Calculated properties

Tl3VO4 (space group Imm2) by r2SCAN+rVV10 -> formation energy from the elements -1.69 eV/atom
tetragonal calcium tungstate by r2SCAN -> formation energy from the elements -2.88 eV/atom; vs expt.: formation enthalpy = -1640.2 kJ/mol (tetragonal, 298 K)
ZrTaCu (space group P4/nmm, tetragonal) by r2SCAN -> formation energy from the elements -0.05 eV/atom
CdNiFe4O8 (space group R3m) by r2SCAN+U -> formation energy from the elements -1.55 eV/atom